Calculated properties

Crystal & Symmetry & System & Theory & Remark & Result & observed \\
\hline
WNi12Zn3 & P4/mmm, no. 123 & Co substituting for Ni (site 4 of 5), 8.33% Co & DFT (r2SCAN) & - & lattice parameter a 3.565 angstrom; cell parameter along the c axis 14.05 angstrom; ⟨d⟩ from the doped site to its 12 NNs 2.513 angstrom; change in cell volume per atom 0.026 % & - \\
ordered IrGa0.2Al0.8 & P4/mmm, no. 123 & - & DFT (r2SCAN) & - & lattice parameter a 3.003 angstrom; cell parameter along the c axis 14.96 angstrom & - \\
NaCaVO4 & Cmcm & Mo substituting for V, 1 in 4 & DFT (r2SCAN) & - & lattice parameter a 5.937 angstrom; b 9.264 angstrom; cell parameter along the c axis 7.164 angstrom; ⟨d⟩ from the doped site to its 4 NNs 1.829 angstrom; change in cell volume per atom 1.704 % & - \\
TaMnRuGa & F-43m & - & DFT-PBEsol & - & lattice parameter a 6.035 angstrom & - \\
CrFe4Ir & F-43m, no. 216 & Pt substituting for Ir, 1 in 4 & DFT (r2SCAN) & - & lattice parameter a 6.790 angstrom; ⟨d⟩ from the doped site to its 16 NNs 2.859 angstrom; change in cell volume per atom 0.891 % & - \\
ZrSnSe4 & I-4, no. 82 & Sb substituting for Sn, 1 in 5 & DFT (r2SCAN) & - & lattice parameter a 6.019 angstrom; cell parameter along the c axis 10.97 angstrom; ⟨d⟩ from the doped site to its 4 NNs 2.612 angstrom; change in cell volume per atom 0.513 % & - \\
Sc4Ag2InAl & R-3m, no. 166 & - & DFT (r2SCAN) & - & lattice parameter a 4.882 angstrom; cell parameter along the c axis 23.98 angstrom; D_calc 5.410 g/cm3; mean NN distance 2.928 angstrom; minimum atomic pair distance r_min 2.895 angstrom & - \\
AgCu2 & P3112, no. 151 & - & DFT (r2SCAN) & - & lattice parameter a 4.624 angstrom; cell parameter along the c axis 6.536 angstrom; D_calc 9.671 g/cm3; mean NN distance 2.614 angstrom; minimum atomic pair distance r_min 2.609 angstrom & - \\
Sr2CaPt7Si2 & C2/m, no. 12 & Ba substituting for Sr, 1 in 6 & DFT (r2SCAN) & - & lattice parameter a 9.725 angstrom; b 5.618 angstrom; cell parameter along the c axis 8.886 angstrom; ⟨d⟩ from the doped site to its 16 NNs 3.389 angstrom; change in cell volume per atom 0.717 % & - \\
SmTlSe2 & R-3m, no. 166 & - & DFT-PBEsol & - & lattice parameter a 4.238 angstrom; cell parameter along the c axis 22.20 angstrom; D_calc 7.396 g/cm3; mean NN distance 2.992 angstrom; average bond length from Tl to its 6 closest atoms 3.241 angstrom & a = 4.27, c = 23.1 Å (α-NaFeO2 type); SmTlSe2 (monoclinic): density 6.94 g/cm³ (X-ray) \\
TaCoCuAl & F-43m, no. 216 & Mn substituting for Co, 1 in 8 & DFT (r2SCAN) & doubtful & lattice parameter a 5.977 angstrom; ⟨d⟩ from the doped site to its 8 NNs 2.594 angstrom; change in cell volume per atom 0.945 % & - \\
TiClI2 & Ama2 & Hf substituting for Ti, 1 in 8 & r2SCAN+rVV10 & doubtful: the cells may differ in a second way, such as a distortion that only some of them made, so their differences needn't come from the stated change & lattice parameter a 6.355 angstrom; b 7.060 angstrom; cell parameter along the c axis 12.00 angstrom; change in cell volume per atom 1.065 % & - \\